compound; space group; system; functional; remark; result
iron oxide FeO; C2/m, no. 12; -; r2SCAN, at 0 K, by one route; -; spontaneous polarization Ps 0 μC/cm²
magnesium zinc oxide Mg31ZnO32; P4/mmm, no. 123; -; r2SCAN; -; volume per atom 9.3 Å³/atom
YScO2S; P3m1, no. 156; -; r2SCAN; -; "calculated density 4.38 g/cm³; energy relative to the most stable decomposition products 41 meV atom⁻¹; cohesive energy 6.74 eV atom⁻¹"
LiSbSe2; Fd-3m, no. 227; -; r2SCAN, of the electrons alone, at long wavelengths; -; "birefringence Δn 0.000; refractive index 3.485"
Ga2OF4; P21/c, no. 14; -; r2SCAN; -; "calculated density 4.52 g/cm³; energy relative to the most stable decomposition products 84 meV atom⁻¹; cohesive energy 4.34 eV atom⁻¹"
TlCu3In6SiTe13; R3; (10-11) surface; r2SCAN+rVV10; may be polar; specific surface energy 0.46 J/m2
thallium indium fluoride TlInF6; R-3, no. 148; -; DD-r2SCANH with spin-orbit coupling; -; DD-r2SCANH minimum direct gap minus fundamental gap 0.00 eV
Sr2LaCu2Si2S; R-3m, no. 166; -; r2SCAN; -; formation enthalpy -1.01 eV atom⁻¹